Calculated properties

Q: What does optB88-vdW//r2SCAN+rVV10 give for the reaction Si-H* + MoCl5 → Si-MoCl4* + HCl on Si(110) at 1 ML H coverage (one H on every top-layer Si) (lateral cell area: 1.25 nm²) (remark: not checked against measurements)?
A: The E(adsorbed products) − E(separated reactants) is 0.43 eV, the ΔE, separated reactants → separated products is 0.66 eV, the annealed-surface reaction energy, separated reactants to separated products is 0.34 eV and the byproduct desorption energy, E_des is 0.23 eV.

Task: estimate the optB88-vdW//r2SCAN+rVV10 result for the reaction HfCl4 → HfCl3* + Cl* at a full inhibitor layer of 1,2-ethanedithiol (bound by ethanedithiol → C2H5S2* + ½ H2; 6.1 per nm²), less one molecule per cell, on clean Cu(111) surface (lateral cell area: 1.48 nm²) (remark: not checked against measurements; a surface atom is drawn up, over an unknown barrier; the reference layer relaxed to a lower form).
Answer: E(adsorbed products) − E(separated reactants) 0.53 eV

Q: What does rev-vdW-DF2//r2SCAN+rVV10 give for the reaction [CH3S]* + HfCl4 → Cl* + [CH3S]HfCl3 at a full inhibitor layer of methanethiol (bound by MeSH + OH* → CH3S* + H2O; 3.3 per nm²) on amorphous HfO2 surface bearing 6.7 OH groups per nm² (lateral cell area: 1.19 nm²) (remark: not checked against measurements; in the adsorbed product the ligand only bridges to the surface; one patch of a glass that a learned potential made)?
A: The E(adsorbed products) − E(separated reactants) is -0.98 eV.

Q: What does rev-vdW-DF2//r2SCAN+rVV10 give for the reaction [C4H9O3Si]H* + RuO4 → [C4H9O3Si]RuO3(OH)* at a full inhibitor layer of butyltrihydroxysilane (bound by Si(nBu)(OH)3 → SiC4H11O3* + ½ H2; 5.1 per nm²), less one molecule per cell, on bare Ru(0001) (1.57 nm² cell) (remark: not checked against measurements; other bonds change too; the reference layer relaxed to a lower form)?
A: The E(adsorbed products) − E(separated reactants) is -3.92 eV.

Q: What does rev-vdW-DF2//r2SCAN+rVV10 give for the reaction MoCl5 → MoCl4* + Cl* at a full inhibitor layer of octylphosphonic acid (bound by OctPO3H2 → PC8H18O3* + ½ H2; 5.0 per nm²), less one molecule per cell, on clean TiN (100) facet (lateral cell area: 1.78 nm²) (remark: not checked against measurements; a product has no bond to the surface, and might desorb)?
A: The E(adsorbed products) − E(separated reactants) is -1.41 eV.

Q: What does r2SCAN+rVV10 give for the reaction MoO2Cl2 → MoOCl2* + O* at a full inhibitor layer of butanethiol (bound by BuSH → C4H9S* + ½ H2; 6.1 per nm²), less one molecule per cell, on bare W(110) (1.48 nm² cell) (remark: not checked against measurements; the reference layer relaxed to a lower form)?
A: The E(adsorbed products) − E(separated reactants) is -4.54 eV.

Q: What does rev-vdW-DF2//r2SCAN+rVV10 give for the reaction [C7H5O2]* + HfCl4 → Cl* + [C7H5O2]HfCl3 at a full inhibitor layer of benzoic acid (bound by PhCOOH + OH* → C7H5O2* + H2O; 3.4 per nm²), less one molecule per cell, on amorphous SiO2 with 4.1 OH per nm² (1.45 nm² cell) (remark: not checked against measurements; one patch of a glass that a learned potential made; the slab has a lower form)?
A: The ΔE, separated reactants → separated products is 0.41 eV.

Task: estimate the optB88-vdW//r2SCAN+rVV10 result for the reaction MoO2Cl2 → MoO2Cl* + Cl* at a full inhibitor layer of (dimethylamino)trimethylsilane (bound by SiMe3(NMe2) → SiC5H14N* + H*; 2.7 per nm²), less one molecule per cell, on clean CoSi2(111) terminated by a Si-Co-Si trilayer (lateral cell area: 1.10 nm²) (remark: not checked against measurements).
Answer: E(adsorbed products) − E(separated reactants) -2.77 eV